Computed values

As2B2In2PSb (space group Pm) by GGA-PBEsol (remark: doubtful: the k-mesh, or the interpolation on it, may be too coarse; without LO-TO splitting) → maximum zone-center phonon frequency (no LO-TO splitting) 630 cm⁻¹
LiNiZn5 (space group P4/mmm) by MACE-MPA-0 (machine-learned potential) (remark: without LO-TO splitting) → maximum zone-center phonon frequency (no LO-TO splitting) 340 cm⁻¹
Sr2Au2CoO2S2 (space group I4/mmm) by GGA-PBEsol (remark: without LO-TO splitting) → maximum zone-center phonon frequency (no LO-TO splitting) 466 cm⁻¹
TaTe4 (space group P4/mcc), uniaxial strain ε = +0.8% along [001] by r²SCAN (remark: without LO-TO splitting) → maximum zone-center phonon frequency (no LO-TO splitting) 176 cm⁻¹